{"compound": "MoS2", "system": "sheet", "method": "HSEsol", "ionization potential [eV]": 6.4}
{"compound": "ZrBr3 (zirconium bromide)", "space_group": "P6_3/mcm, #193", "system": "neutral interstitial B atom (B_{i}), Zr-rich limit, 24-atom supercell", "method": "r²SCAN", "remark": "doubtful: it includes the strain energy of another functional's geometry", "ΔEf [eV]": 3.8}
{"compound": "In2AlAsSb2", "space_group": "Imm2, #44", "system": "-4.5% biaxial strain in the (001) plane, {001} in the parent tetragonal cell", "method": "PBEsol+D3", "calculated HOMO-LUMO energy gap ΔEHL [eV]": 0.000}
{"compound": "CdSe", "system": "(10-10) film, about 15 Å thick, with S for the outermost Se", "method": "PBE0@PBE", "electron affinity (EA) [eV]": 4.2}
{"compound": "Zn4S3Se", "space_group": "P3m1", "system": "(11-20) surface, 9.5 Å film", "method": "PBE+D3", "remark": "doubtful: it includes the strain energy of another functional's geometry", "specific surface energy [J/m²]": 0.6}
{"compound": "RhCo intermetallic", "system": "(001) surface slab, film thickness ca. 8 Å, Miller–Bravais indices {10-11} in the hexagonal parent, Pt substitution at the outermost Co positions", "method": "GGA-PBEsol", "mean NN distance [Å]": 2.512, "thickness t measured between outermost atomic centres [Å]": 6.268, "shortest interatomic distance between a substituted site and the remainder of the film [Å]": 2.492}
{"compound": "lonsdaleite Si", "system": "-1.5% biaxial strain in the (0001) plane", "method": "GGA-PBEsol", "a-axis length [Å]": 3.769, "c-axis lattice parameter [Å]": 6.364, "measured": "unstrained Si (Si(IV), hexagonal hP4, P63/mmc): a = 3.8, c = 6.28 Å (293 K, metastable phase)"}
{"compound": "InNbS2Se2", "space_group": "Pm, #6", "method": "rev-vdW-DF2", "DOS within ~0.4 eV of EF [states/eV per atom]": 0.276}
{"compound": "ordered In0.5Ga0.5S0.5Se0.5", "space_group": "R3m, #160", "method": "LDA (VWN)", "hole eff. mass (directional harmonic avg.) [m₀]": 0.156}
{"compound": "PtCu intermetallic", "system": "(11-20) surface slab, ~10 Å thick ({110} of the parent cubic lattice), outermost Cu replaced by Co", "method": "r²SCAN", "DOS within ~0.2 eV of EF [states/eV per atom]": 0.543, "spin polarisation near the Fermi level [%]": -30.14, "highest spin moment of any atom [Bohr magnetons]": 2.255}
{"compound": "HfSn2S5Se", "space_group": "P3m1", "method": "r2SCAN+D3(BJ)", "a-axis length [Å]": 3.678, "c-axis lattice parameter [Å]": 17.96}
{"compound": "CuAl2S4 (copper aluminum sulfide)", "system": "Al-site Ge (Ge_{Al}) (4-fold site) in a sheet, 1 of 8 replaced", "method": "MACE-MPA-0 (machine-learned potential)", "energy of substitution [eV]": 2.6}